Formula, System, Method, Remark, Result
clean (2×1)-reconstructed Si0.75Ge0.25(001), "reaction SiH2Cl2(g) → SiHCl2* + H* (dissociative adsorption) at the two atoms of one dimer (bare Si and bare Si), 2.41 nm² cell", transition-state theory on HSE06-D3(BJ)//r2SCAN+rVV10, r2SCAN+rVV10 missed its lab check on barriers; one random arrangement of the alloy, "log10(rate/s⁻¹) per free site from the gas at 1 Torr, 400 °C 3.5; log10(rate/s⁻¹) per free site from the gas at 1 Torr, 600 °C 3.0; log10(rate/s⁻¹) per free site from the gas at 1 Torr, 800 °C 2.8; log10(rate/s⁻¹) per free site from the gas at 1 Torr, 1000 °C 2.6; log10 of the rate constant in s⁻¹ from the adsorbed state at 400 °C 9.9; log10 of the rate constant in s⁻¹ from the adsorbed state at 600 °C 10.2"
rearranged NH2/NH-terminated amorphous Si3N4 after replacement of 2.6 NH2/nm² with F, "reaction NH2(surface) + 1/2 F2(g) → F(surface) + 1/2 N2(g) + H2(g), 1.16 nm² cell", r2SCAN+rVV10, not checked against measurements; its edge-sharing tetrahedra may be unusually reactive; one patch of a glass that a learned potential made, average ΔE of reaction over the coverage range from zero to the present coverage -2.81 eV
Si, "(H_i–Zn_Si) defect complex, charge -1, Cs symmetry, local vibrational mode: the highest of 2, mainly a stretch of Si-H", DFT (r2SCAN), "rough, as the stretch pulls hard on its neighbours", deuterium isotopic shift Δν in the harmonic approximation (D substituted for the defect H) -631.4 1/cm; harmonic H/D frequency ratio with the defect's H replaced by D 1.398; change in harmonic wavenumber when one silicon-28 atom 1.50 Å from the defect's hydrogen is replaced by silicon-30 -1.6 1/cm
reaction Sc(Me-amd)Cp2(g) + 3 Al(C2H5)3(g) → Al3Sc(s) + 12/5 CpH(g) + 9 C2H4(g) + 2 HCN(g) + 29/5 H2(g), "Me-amd: N,N'-dimethylacetamidinate", ωB97M-V with measured sublimation enthalpies and rev-vdW-DF2's formation energy of the solid, this method missed its lab check, Δ_rH(298 K) 13.36 eV